We ran PBEsol on Ti replacing Y in InY3O6 (R-3) (1/12 substitution) and found that its net spin moment of the cell is 0.926 μB and its largest spin moment on one atom is 0.630 μB. When a Fe6YSi6(10-11) slab (P6/mmm) (thickness t = 3.7 Å) is calculated with r²SCAN+rVV10, the net magnetic moment is 1.20 μB per atom.